Calculated properties

1. orthorhombic K₃Li₂F₆ (space group Fmmm): DFT (r2SCAN) states at the Fermi level per eV per atom of its element (F 2p) 0.55
2. tetragonal Ta₂MnRu₃ (space group P4/mmm): DFT (r2SCAN) states at the Fermi level per eV per atom of its element (Ta 5d) 0.27, states at the Fermi level per eV per atom of its element (Mn 3d) 0.15, states at the Fermi level per eV per atom of its element (Ru 4d) 0.30
3. Pd4GaSn2 (space group P1): DFT (r2SCAN) states at the Fermi level per eV per atom of its element (Pd 4d) 0.18, states at the Fermi level per eV per atom of its element (Ga 4s) 0.076, states at the Fermi level per eV per atom of its element (Ga 4p) 0.23, states at the Fermi level per eV per atom of its element (Sn 5s) 0.077, states at the Fermi level per eV per atom of its element (Sn 5p) 0.33
4. triclinic In₂Ti₃S₆ (space group P1̄): DFT (r2SCAN) states at the Fermi level per eV per atom of its element (In 5s) 0.019, states at the Fermi level per eV per atom of its element (In 5p) 0.044, states at the Fermi level per eV per atom of its element (Ti 3d) 0.85, states at the Fermi level per eV per atom of its element (S 3p) 0.072
5. tetragonal Au₄InSnSb₂ (space group I4/mmm): DFT (r2SCAN) states at the Fermi level per eV per atom of its element (Sb 5p) 0.59
6. hexagonal La₂MnAl₃ (space group P6₃/mmc): DFT (r2SCAN) states at the Fermi level per eV per atom of its element (La 5d) 0.69, states at the Fermi level per eV per atom of its element (La 4f) 0.083, states at the Fermi level per eV per atom of its element (Mn 3d) 0.44, states at the Fermi level per eV per atom of its element (Al 3p) 0.19
7. orthorhombic Hf₃SiC (space group Cmcm): DFT (r2SCAN) states at the Fermi level per eV per atom of its element (Hf 5d) 0.65, states at the Fermi level per eV per atom of its element (Si 3p) 0.17, states at the Fermi level per eV per atom of its element (C 2p) 0.092
8. monoclinic Ca₂Ag₂Ga₃ (space group C2/m): DFT (r2SCAN) states at the Fermi level per eV per atom of its element (Ca 3d) 0.43, states at the Fermi level per eV per atom of its element (Ag 4d) 0.055, states at the Fermi level per eV per atom of its element (Ga 4s) 0.045, states at the Fermi level per eV per atom of its element (Ga 4p) 0.44